Compound	Space group	Case	Functional	Remark	Result	experimental value
Ru₈PbB₉ (ruthenium lead boride)	No. 160	widely separated impurity pair	hybrid DFT (HSE06)	doubtful: it includes the strain energy of another functional's geometry	pair interaction energy (negative = attractive) -0.433 eV	-
lithium oxide	No. 225	-	DFT (PBEsol)	-	unit-cell parameter a 4.580 angstrom	a = 4.619 Å (antifluorite)